DFT results

Calculations on GdCrBr6 in C2 with r2SCAN+U+rVV10 yield a magnetic moment at the Gd site of 6.96 Bohr magnetons and a magnetic moment at the Cr site of -2.91 Bohr magnetons.
Calculations on rhombohedral Ce1 In3 Na4 S8 in R-3m, rhombohedral with r²SCAN yield a magnetic moment at the Ce site of 0.97 Bohr magnetons.
With r2SCAN+U, we obtain for TlPuSn2Cl8 in P-1 a magnetic moment at the Pu site of 4.72 Bohr magnetons.
With r2SCAN+U, we obtain for CuCr2O6 in P-1 a magnetic moment at the Cu site of -0.59 Bohr magnetons and a magnetic moment at the Cr site of 0.81 Bohr magnetons.
Calculations on monoclinic Eu1 O7 Sc1 Si2 in C2, monoclinic with r²SCAN yield a magnetic moment at the Eu site of 5.93 Bohr magnetons.
Calculations on monoclinic Mo6 Ti2 V1 in C2/m, monoclinic with r²SCAN yield a magnetic moment at the Ti site of 0.09 Bohr magnetons and a magnetic moment at the V site of 0.49 Bohr magnetons.
With r²SCAN, we obtain for tetragonal Cr1 Pt12 Ti3 in P4/mmm, tetragonal a magnetic moment at the Cr site of 3.40 Bohr magnetons.
With r²SCAN, we obtain for tetragonal B2 Cr1 Mn5 Mo2 in P4/mbm, tetragonal a magnetic moment at the Mo site of -0.05 Bohr magnetons.
Calculations on Ce3AmO8 in R-3m with r²SCAN yield a magnetic moment at the Am site of 4.82 Bohr magnetons.
With r²SCAN, we obtain for tetragonal Ge2 Sc1 Ta2 Y1 in P4mm, tetragonal a magnetic moment at the Y site of 0.18 Bohr magnetons, a magnetic moment at the Sc site of 0.34 Bohr magnetons and a magnetic moment at the Ta site of 0.06 Bohr magnetons.
Calculations on orthorhombic Al6 Fe6 Zr1 in Immm, orthorhombic with r²SCAN yield a magnetic moment at the Zr site of -0.18 Bohr magnetons.
With r²SCAN, we obtain for hexagonal Ge2 Ir1 Y6 in P-62m, hexagonal a magnetic moment at the Ge site of -0.06 Bohr magnetons.